| crystal | symmetry | system | theory | remark | result |
|---|---|---|---|---|---|
| non-crystalline In–Ga–Zn oxide with [In]:[Ga]:[Zn] = 1:1:2 | - | Zn atom (neighbours O at 1.94, 1.99 and 2.04 Å; H at 1.64 Å; nearest metal Zn at 2.70 Å; 1.64 Å from the defect) at an O vacancy with one H 2.1 Å away (charge -1; as H on metal; the missing O was bonded to 2 Ga and 1 Zn; the metals nearest to the vacant site are Ga at 1.4 Å, Ga at 1.4 Å, Zn at 2.1 Å, In at 3.1 Å and Zn at 3.1 Å) | LAK ΔSCF on r2SCAN geometries | not checked against measurements; a learned potential made the glass; metals trap two of the electrons, and in HSE06 such forms are almost never as stable as charge +1; without the cell's charged background, about 0.2 eV higher per unit of positive charge | Zn 2p core-level binding energy shift relative to the Zn average in the defect-free film -0.21 eV |
| amorphous In-Ga-Zn oxide (In:Ga:Zn = 2:1:2) | - | Zn atom (with a share of the trapped electrons; neighbours O at 1.97, 2.03 and 2.11 Å; nearest metal In at 2.71 Å; 2.46 Å from the defect) at an O vacancy holding one H (charge -1; as H on metal; the missing O was bonded to 1 Ga and 3 Zn; nearest metals Zn at 1.7 Å, Ga at 2.1 Å, Zn at 2.5 Å, Zn at 2.8 Å and In at 2.8 Å) | HSE06 ΔSCF on r2SCAN geometries | not checked against measurements; a learned potential made the glass; it may ionize in a larger cell; metals trap two of the electrons, and in HSE06 such forms are almost never as stable as charge +1; without the cell's charged background, about 0.2 eV higher per unit of positive charge | Zn 2p core-level binding energy shift relative to the Zn average in the defect-free film 0.18 eV |
| amorphous gallium-zinc oxide (1:2 Ga:Zn) | - | Zn atom (neighbours O at 1.92, 1.94 and 2.27 Å; H at 1.58 Å; nearest metal Zn at 2.73 Å; 1.58 Å from the defect) at interstitial H (charge -1; as H on metal; nearest metals Zn at 1.6 Å, Zn at 2.0 Å, Zn at 2.7 Å, Zn at 2.9 Å and Zn at 3.0 Å) | LAK ΔSCF on r2SCAN geometries | not checked against measurements; a learned potential made the glass; usually not the lowest form at this charge; includes a lasting rearrangement of the glass; without the cell's charged background, about 0.2 eV higher per unit of positive charge | Zn 2p core-level binding energy shift relative to the Zn average in the defect-free film 0.42 eV |
| non-crystalline In–Ga–Zn oxide with [In]:[Ga]:[Zn] = 2:1:3 | - | Zn atom (neighbours O at 1.96, 1.99 and 1.99 Å; H at 1.65 Å; nearest metal Zn at 2.81 Å; 1.65 Å from the defect) at an O vacancy holding two H (charge +2; as one H on metal and a hydroxyl; the missing O was bonded to 1 Ga and 3 Zn; nearest metals Zn at 1.9 Å, Zn at 2.0 Å, Zn at 2.3 Å, Ga at 3.1 Å and Zn at 3.4 Å) | LAK ΔSCF on r2SCAN geometries | not checked against measurements; a learned potential made the glass; without the cell's charged background, about 0.2 eV higher per unit of positive charge | Zn 2p core-level binding energy shift relative to the Zn average in the defect-free film -0.17 eV |
| CuAu-I ordered In0.5Ga0.5As | P-4m2 | (Si(Ga) + Zn(Ga)) complex, In and Ga in alternate (001) planes (the real alloy is mostly random), charge 0, atom: Zn with 4 As at 2.46 to 2.53 Å, part of the defect | PBEsol ΔSCF on r2SCAN geometries | such values missed their lab check, which had only other elements; one k-point can split like atoms by about 0.3 eV | Zn 2p binding energy minus that of zinc substituting for gallium in charge state -1 0.26 eV |
| amorphous indium-zinc oxide (5:1 In:Zn) | - | Zn atom (neighbours O at 2.01, 2.02, 2.03, 2.11 and 2.35 Å; nearest metal In at 2.84 Å), no defects, quench #4 | HSE06 ΔSCF on r2SCAN geometries | not checked against measurements; a learned potential made the glass | Zn 2p core-level binding energy shift relative to the Zn average in the defect-free film 0.30 eV |
| amorphous InGaZn4O7 with an amorphous Al2O3 overlayer | - | Zn atom (bonded to 3 O at 1.97 to 2.11 Å and 1 N at 2.05 Å; bonded to the added N; 0.4 Å into the amorphous InGaZn4O7 from the interface) at an O vacancy with 2 N in place of 2 O beside it (charge +3; spin moment 1 μB; 0.8 Å into the amorphous Al2O3 from the interface) in a stack | r2SCAN ΔSCF on HSE06 geometries | atoms' shifts narrowly missed their lab check; one small model of the interface; the mean of any spin-split line; includes a wider rearrangement of the stack; atoms move off their sites | XPS binding-energy shift of Zn 2p from the same atom's defect-free value 0.80 eV |
| amorphous In-Zn oxide (In:Zn = 1:2) | - | Zn atom (neighbours O at 1.88, 1.91, 2.02 and 2.41 Å; nearest metal Zn at 2.77 Å; 2.28 Å from the defect) at an O vacancy (charge +2; the missing O was bonded to 2 In and 2 Zn; nearest metals Zn at 2.3 Å, Zn at 2.3 Å, In at 2.7 Å, In at 3.0 Å and Zn at 3.0 Å) | r2SCAN ΔSCF | not checked against measurements; a learned potential made the glass; without the cell's charged background, about 0.2 eV higher per unit of positive charge | Zn 2p core-level binding energy shift relative to the Zn average in the defect-free film 0.60 eV |
| amorphous Ga-Zn oxide (Ga:Zn = 1:5) | - | Zn atom (with a share of the trapped electrons; neighbours O at 2.01, 2.08 and 2.25 Å; nearest metal Zn at 2.52 Å; 2.78 Å from the defect) at interstitial H (charge -1; as a hydroxyl; nearest metals Zn at 2.5 Å, Zn at 2.5 Å, Zn at 2.8 Å, Zn at 2.9 Å and Ga at 3.0 Å) | HSE06 ΔSCF on r2SCAN geometries | not checked against measurements; a learned potential made the glass; metals trap two of the electrons, and in HSE06 such forms are almost never as stable as charge +1; includes a lasting rearrangement of the glass; without the cell's charged background, about 0.2 eV higher per unit of positive charge | Zn 2p core-level binding energy shift relative to the Zn average in the defect-free film 0.61 eV |
| amorphous indium-zinc oxide (1:5 In:Zn) | - | Zn atom (neighbours O at 1.91, 1.94 and 2.03 Å; H at 1.65 Å; nearest metal Zn at 2.86 Å; 1.65 Å from the defect) at interstitial H (charge -1; as H on metal; nearest metals Zn at 1.7 Å, Zn at 1.7 Å, Zn at 2.1 Å, Zn at 2.6 Å and In at 3.1 Å) | HSE06 ΔSCF on r2SCAN geometries | not checked against measurements; a learned potential made the glass; usually not the lowest form at this charge; without the cell's charged background, about 0.2 eV higher per unit of positive charge | Zn 2p core-level binding energy shift relative to the Zn average in the defect-free film -0.09 eV |
| non-crystalline In–Ga–Zn oxide with [In]:[Ga]:[Zn] = 1:1:4 | - | Zn atom (with a share of the trapped electrons; neighbours O at 1.99, 1.99 and 2.10 Å; nearest metal In at 2.63 Å; 2.35 Å from the defect) at interstitial H (charge -1; as a hydroxyl; nearest metals Zn at 2.3 Å, Zn at 2.7 Å, Zn at 2.7 Å, Ga at 2.8 Å and In at 2.8 Å) | LAK ΔSCF on r2SCAN geometries | not checked against measurements; a learned potential made the glass; metals trap two of the electrons, and in HSE06 such forms are almost never as stable as charge +1; includes a lasting rearrangement of the glass; without the cell's charged background, about 0.2 eV higher per unit of positive charge | Zn 2p core-level binding energy shift relative to the Zn average in the defect-free film 0.30 eV |
| amorphous indium-zinc oxide (1:3 In:Zn) | - | Zn atom (neighbours O at 1.93, 1.94 and 1.96 Å; H at 1.68 Å; nearest metal Zn at 2.70 Å; 1.68 Å from the defect) at interstitial H (charge -1; as H on metal; nearest metals Zn at 1.7 Å, In at 1.9 Å, Zn at 2.2 Å, In at 2.5 Å and Zn at 2.9 Å) | LAK ΔSCF on r2SCAN geometries | not checked against measurements; a learned potential made the glass; usually not the lowest form at this charge; without the cell's charged background, about 0.2 eV higher per unit of positive charge | Zn 2p core-level binding energy shift relative to the Zn average in the defect-free film -0.13 eV |